Simulation summary

Y4Ga2O9 in P21/c; r²SCAN; density: 5.05 g/cc; energy above the convex hull of competing phases: 29 meV/atom; crystal binding energy relative to isolated atoms: 6.46 eV per atom
Hg2SiSe4 in P-42m; r²SCAN; density: 6.41 g/cc; energy above the convex hull of competing phases: 22 meV/atom; crystal binding energy relative to isolated atoms: 2.60 eV per atom
In8TeS7 in R3m; r2SCAN+rVV10; density: 4.74 g/cc; energy above the convex hull of competing phases: 26 meV/atom; crystal binding energy relative to isolated atoms: 3.47 eV per atom
SnICl in Pnma; rev-vdW-DF2; density: 4.68 g/cc; energy above the convex hull of competing phases: 37 meV/atom
K2TlP7 in Cc; r2SCAN+rVV10; density: 3.12 g/cc; energy above the convex hull of competing phases: 20 meV/atom; crystal binding energy relative to isolated atoms: 3.23 eV per atom
BaCuVO4 in P21; r2SCAN+U; density: 4.73 g/cc; energy above the convex hull of competing phases: 58 meV/atom
KMgAs in P4/nmm; r²SCAN; density: 2.87 g/cc; energy above the convex hull of competing phases: -123 meV/atom; crystal binding energy relative to isolated atoms: 2.66 eV per atom
Ca2YCu2Si2Se in R-3m; r²SCAN; density: 4.27 g/cc; energy above the convex hull of competing phases: 10 meV/atom; crystal binding energy relative to isolated atoms: 4.52 eV per atom; electronic DOS g(EF): 0.18 per eV per atom